Calculated properties

formula; space group; functional; result
Rh2La5Sb; I4/mcm, No. 140; DFT (r2SCAN); "number of electrons in occupied 5s states per Sb atom 1.5; antimony 5s band centre (filled states only, Fermi level at zero) -9.47 eV; number of electrons in occupied 5p states per Sb atom 3.7; antimony 5p band centre (filled states only, Fermi level at zero) -2.76 eV"
LiFeSeO4Cl; P21/m, No. 11; r2SCAN+U; "number of electrons in occupied 2p states per O atom 5.0; centre of gravity of the occupied O 2p states with respect to the top of the valence band -4.06 eV"
ScBaB12; Fm-3m, No. 225; DFT (r2SCAN); "number of electrons in occupied 5p states per Ba atom 5.9; barium 5p band centre (filled states only, Fermi level at zero) -12.74 eV; number of electrons in occupied 3d states per Sc atom 1.5; scandium 3d band centre (filled states only, Fermi level at zero) -2.51 eV; number of electrons in occupied 2p states per B atom 2.5; boron 2p band centre (filled states only, Fermi level at zero) -5.22 eV"
PbPdP2O7; Pnma; DFT (r2SCAN); "number of electrons in occupied 3p states per P atom 1.1; centre of gravity of the occupied P 3p states with respect to the top of the valence band -7.33 eV; number of electrons in occupied 2p states per O atom 5.0; centre of gravity of the occupied O 2p states with respect to the top of the valence band -5.05 eV"
RhMnCrGe; F-43m, No. 216; DFT (r2SCAN); "number of electrons in occupied 4s states per Ge atom 1.4; germanium 4s band centre (filled states only, Fermi level at zero) -10.23 eV; number of electrons in occupied 4p states per Ge atom 3.1; germanium 4p band centre (filled states only, Fermi level at zero) -4.73 eV"
MgNa2O2; P21/c, No. 14; DFT (r2SCAN); "number of electrons in occupied 2p states per O atom 5.5; centre of gravity of the occupied O 2p states with respect to the top of the valence band -1.02 eV"
SnHfMn2O6; R3, No. 146; r2SCAN+U; "number of electrons in occupied 5p states per Sn atom 0.9; centre of gravity of the occupied Sn 5p states with respect to the top of the valence band -5.06 eV; number of electrons in occupied 2p states per O atom 5.1; centre of gravity of the occupied O 2p states with respect to the top of the valence band -3.34 eV"
Np3ZnRb2O12; C2/m, No. 12; r2SCAN+U; "number of electrons in occupied 5f states per Np atom 3.5; centre of gravity of the occupied Np 5f states with respect to the top of the valence band -1.92 eV; number of electrons in occupied 2p states per O atom 4.5; centre of gravity of the occupied O 2p states with respect to the top of the valence band -2.31 eV"
ZnNi3Mg2; P63/mmc, No. 194; DFT (r2SCAN); "number of electrons in occupied 3d states per Ni atom 9.0; nickel 3d band centre (filled states only, Fermi level at zero) -1.65 eV; number of electrons in occupied 3d states per Zn atom 10; zinc 3d band centre (filled states only, Fermi level at zero) -7.37 eV"
C18H14Cl2OTi; P-1; r2SCAN+rVV10; "number of electrons in occupied 2p states per O atom 4.6; centre of gravity of the occupied O 2p states with respect to the top of the valence band -4.61 eV; number of electrons in occupied 3p states per Cl atom 5.4; centre of gravity of the occupied Cl 3p states with respect to the top of the valence band -2.61 eV"
Ba2In3Sn2; C2/m; DFT (r2SCAN); "number of electrons in occupied 5p states per Ba atom 6.0; barium 5p band centre (filled states only, Fermi level at zero) -13.98 eV; number of electrons in occupied 5s states per In atom 1.3; indium 5s band centre (filled states only, Fermi level at zero) -5.17 eV; number of electrons in occupied 5p states per In atom 2.2; indium 5p band centre (filled states only, Fermi level at zero) -2.64 eV"
AlCo2Nd2; Immm, No. 71; DFT (r2SCAN); "number of electrons in occupied 5d states per Nd atom 2.3; neodymium 5d band centre (filled states only, Fermi level at zero) -1.95 eV; number of electrons in occupied 3d states per Co atom 7.8; cobalt 3d band centre (filled states only, Fermi level at zero) -2.07 eV; number of electrons in occupied 3p states per Al atom 2.4; aluminum 3p band centre (filled states only, Fermi level at zero) -2.22 eV"
C4H4BrN2O3Rb; P21/c, No. 14; r2SCAN+rVV10; "number of electrons in occupied 4p states per Rb atom 6.0; centre of gravity of the occupied Rb 4p states with respect to the top of the valence band -8.82 eV; number of electrons in occupied 2p states per C atom 2.1; centre of gravity of the occupied C 2p states with respect to the top of the valence band -6.45 eV; number of electrons in occupied 2p states per O atom 4.7; centre of gravity of the occupied O 2p states with respect to the top of the valence band -3.59 eV"
SiH4Se; Amm2; r2SCAN+rVV10; "number of electrons in occupied 3p states per Si atom 2.3; number of electrons in occupied 1s states per H atom 1.0; centre of gravity of the occupied H 1s states with respect to the top of the valence band -4.54 eV; number of electrons in occupied 4p states per Se atom 4.5; centre of gravity of the occupied Se 4p states with respect to the top of the valence band -1.96 eV"
Au6Cu2Mg; C2/m, No. 12; DFT (r2SCAN); "number of electrons in occupied 3d states per Cu atom 9.8; copper 3d band centre (filled states only, Fermi level at zero) -2.45 eV; number of electrons in occupied 5d states per Au atom 9.8; gold 5d band centre (filled states only, Fermi level at zero) -4.70 eV"
InMnF6; P-1, No. 2; r2SCAN+U; "number of electrons in occupied 2p states per F atom 5.6; centre of gravity of the occupied F 2p states with respect to the top of the valence band -3.71 eV"